{"formula": "Ba₃CdOs₂O₉", "sg": "P-3m1, no. 164", "xc": "r2SCAN", "volume [Å³ per atom]": 13.9}